Calculated properties

At the DFT (r2SCAN) level, zinc-blende BeO shows a lattice constant a of 3.796 Å. According to DFT (r2SCAN), cubic La₄MgRu [F-43m] has an energy of formation of -0.24 eV per atom. According to optB88-vdW, Rh at the W position in monoclinic O₄SrW [C2/c] (1 in 4) has a net spin moment of the cell of 1 μB and a largest spin moment on one atom of 0.402 μB. According to optB88-vdW, ilmenite-type O₃SiZn has an energy of formation of -2.38 eV per atom. Experiment gives O3SiZn (phase not stated) a formation enthalpy of -1260 kJ/mol, or -2.612 eV/atom (298 K). According to optB88-vdW, monoclinic Hf₂TaTe₆ [C2/m] (remark: doubtful: it includes the strain energy of another functional's geometry) has an energy of formation of -0.63 eV per atom. At the hybrid DFT (HSE06) level, orthorhombic In₂Ti [Cmmm] (remark: doubtful: it includes the strain energy of another functional's geometry) shows an energy of formation of -0.12 eV per atom. According to r²SCAN+rVV10, a (010)-oriented monoclinic BrHORb₂ surface [P2₁/m] (4.4 Å film) has an ionization potential of 4.90 eV. At the PET-OMat-S (machine-learned potential) level, trigonal AsCd₆K₃P₅Rb₃ [P31m] shows a shear modulus (Hill average) of 17.97 GPa, a Young's modulus (Hill average) of 44.09 GPa, a highest zone-centre vibration of the computed cell of 301.7 cm⁻¹, an energy of mixing from RbKCd2P2 and RbKCd2As2 in the P-3m1 structure of 1.303 meV/atom, a Poisson's ratio (Hill average) of 0.227 and a longitudinal speed of sound in a polycrystal of 3.627 km/s. At the OFR2 level, a neutral Ag-on-V antisite in VAgAl2 [P4/mmm] (32-atom cell, from the pure elements) (remark: doubtful: it includes the strain energy of another functional's geometry) shows a defect formation energy of 0.96 eV. At the DFT-PBEsol level, the (100) surface of BaInP [Pnma] (7.6 Å film) shows a work function of 3.33 eV. According to r²SCAN+D3(BJ), monoclinic HfSeTe [P2/m] has a lattice constant a of 6.661 Å, a lattice constant b of 3.846 Å, a lattice constant c of 6.589 Å, a density of 7.585 g/cm³, a mean distance to the nearest neighbour of 2.736 Å and a mean distance from Se to its 3 nearest neighbours of 2.672 Å. According to hybrid DFT (HSE06), the (001) surface of SrHN [Cmcm] (13.6 Å film) has an ionization potential of 3.23 eV. At the DFT (r2SCAN) level, Ru at the Al position in AlC₂Zr₃ MAX phase (1 in 6) (remark: doubtful: the cells may differ in a second way, such as a distortion that only some of them made, so their differences needn't come from the stated change) shows a mean distance from the doped site to its 12 nearest neighbours of 3.126 Å. At the HISS level, a (110)-oriented tetragonal B₄CO₄ surface [I-4] (8.1 Å film) shows an electron affinity of 2.05 eV. According to hybrid DFT (HSE06), Ag at the In position in CsCl-type InRh [Pm-3m] (1 in 16) has a density of states within about 0.4 eV of the Fermi level of 0.268 states/eV per atom. At the N12 level, a neutral Pd vacancy in MgLaPd2 [R-3m] (64-atom cell, from the pure elements) (remark: doubtful: it includes the strain energy of another functional's geometry) shows a defect formation energy of 1.66 eV. At the hybrid DFT (HSE06) level, the (110) surface of RuCo4Ni3 [Pmm2] (10.1 Å film) shows a density of states within about 0.2 eV of the Fermi level of 0.223 states/eV per atom, a spin polarisation near the Fermi level of -3.91 % and a largest spin moment on one atom of 2.213 μB. At the DFT (r2SCAN) level, CaRh2GaSi [P4/nmm] shows a density of states within about 0.2 eV of the Fermi level of 0.332 states/eV per atom. At the PET-OMAD-S (machine-learned potential) level, a (100)-oriented orthorhombic Ag₃PTe₄ surface [Pmn2₁] (8.7 Å film) shows a surface energy of 0.20 J/m². According to hybrid DFT (HSE06), a (11-20)-oriented rhombohedral La₂Rh surface [R-3m] (4.2 Å film) has a density of states within about 0.2 eV of the Fermi level of 1.220 states/eV per atom. According to BEEF-vdW, a (101)-oriented tetragonal Ag₅Se₄ surface [I4/m] (11.8 Å film) has a density of states within about 0.2 eV of the Fermi level of 0.384 states/eV per atom. At the PET-OMAD-S (machine-learned potential) level, tetragonal RhSn₄ [I4₁/acd] shows an energy of formation of -0.32 eV per atom. According to DFT (r2SCAN), the (010) surface of Ag7Cu3 [Amm2] (4.0 Å film) has a density of states within about 0.2 eV of the Fermi level of 0.325 states/eV per atom. At the PET-OMat-S (machine-learned potential) level, I at the S position in monoclinic InS₂Sc₄ [P2₁/m] (1 in 8) shows a substitution energy of 3.39 eV. At the DFT (r2SCAN) level, a neutral Al-on-Ni antisite (6-fold site) in Ni2CuAl5 [R3m] (32-atom cell) shows a mean outward shift of the defect site's first shell of neighbours of 0.127 Å and a largest shift of a host atom of 0.149 Å. According to hybrid DFT (HSE06), a (100)-oriented orthorhombic Co₃Ni surface [Pmmn] (4.0 Å film) (remark: doubtful: the cells may be in different spin or electronic states, so their differences needn't come from the stated change) has a net moment of 1.73 μB per atom. According to AM05, the (001) surface of Mo2VO6 [P42/mnm] (4.2 Å film) has an ionization potential of 4.68 eV. At the HSE03 level, a neutral Br interstitial in Cs2NbBr2I4 [I4/mmm] (36-atom cell) shows a density of states within about 0.4 eV of the Fermi level of 0.396 states/eV per atom. At the DFT (r2SCAN) level, orthorhombic GaInMo₂O₈ [Imm2] shows an energy of formation of -2.00 eV per atom. At the PBEsol+D3(BJ) level, a neutral missing As atom in monoclinic AsCs₂Te₃ [P2₁/c] (24-atom cell) shows a calculated widest gap near the Fermi level of 0.636 eV and a calculated gap between filled and empty levels of 0.152 eV. According to r²SCAN+rVV10, a (100)-oriented tetragonal Mo₂NiRh surface [I4/mmm] (7.5 Å film) (remark: doubtful: it includes the strain energy of another functional's geometry) has a surface energy of 3.12 J/m². At the DFT (LDA) level, a (110)-oriented cubic CrW surface [Pm-3m] (4.2 Å film) shows a calculated band gap of 0.00 eV.